According to PET-OMat-S (machine-learned potential), Sn_{Cr} in cubic Laves phase Cr2Nb (substituted fraction x = 1/16) has a substitutional energy of 0.48 eV.
According to HSE, Ni2InSn3 (space group Pn-3m) has a K_0 of 91 GPa.
According to GFN1-xTB (tight binding), Mo3TiS7Se (space group Pm, monoclinic) (remark: doubtful: it relaxed to a cell whose proportions differ from the given one's by over 8%) has a near-Fermi-level density of states (DOS, window half-width ≈ 0.4 eV) of 0.468 states/eV per atom.
According to r2SCAN-L, Sb_{Te} (next to 4 Hg) in Hg2Cd2MgTe5 (space group F222, orthorhombic) (substituted fraction x = 1/15) (remark: doubtful: it includes the strain energy of another functional's geometry) has a substitutional energy of 1.08 eV.